Simulation summary

V_O defect in amorphous In-Ga-Zn oxide, In/Ga/Zn = 2/3/1, N = 174 atoms, sample 3, E_F − E_CBM = 0, with respect to ½O2 by HISS (remark: a learned potential made the glass; not checked against measurements) -> lowest formation energy plus long-range migration barrier (charge +2) 4.78 eV
interstitial H in amorphous InGaZnO4 of low density (4.75 g/cm³), 168-atom sample no. 2, Fermi level at the conduction band minimum, against ½H2 by HSE06 (relaxed in HSE06) (remark: a learned potential made the glass; the activation energy is too high, to judge by measurements) -> lowest formation energy plus long-range migration barrier (charge +1) 0.76 eV
H interstitial in amorphous In-Ga-Zn-O (In:Ga:Zn = 2:1:1), N = 171 atoms, sample 4, E_F − E_CBM = 0, with respect to ½H2 by r2SCAN meta-GGA (remark: a learned potential made the glass; the activation energy is too high, to judge by measurements) -> lowest formation energy plus long-range migration barrier (charge +1) -0.24 eV
hydrogen interstitial defect in a-Ga-Zn-O, Ga/Zn = 2/1, N = 168 atoms, sample 4, E_F − E_CBM = 0, with respect to ½H2 by DD-PBE0 (remark: a learned potential made the glass; the activation energy is too high, to judge by measurements) -> lowest formation energy plus long-range migration barrier (charge +1) 1.50 eV